First-principles data

Ru<sub>2</sub>RhCoAl<sub>4</sub> in R3m, No. 160, substitutional Fe on the Ru site (8-fold site), 1 in 8 by DFT-PBEsol (remark: doubtful) -> cell spin magnetic moment 1.226 Bohr magnetons
RbAuTe in P6<sub>3</sub>/mmc, No. 194, substitutional As on the Te site, 1 in 8 by DFT-HSE06 (remark: doubtful) -> cell spin magnetic moment 0.000 Bohr magnetons, largest local spin magnetic moment μ<sub>spin</sub> 0.000 Bohr magnetons